DFT results

Formula & Space group & Theory & Minimum optical phonon frequency ω$_{min}$ at the Γ point (imaginary modes negative) [cm-1] \\
\hline
tetragonal Zr-V-Sn compound ZrVSn & #129 & DFT-HSE06 & 83.20 \\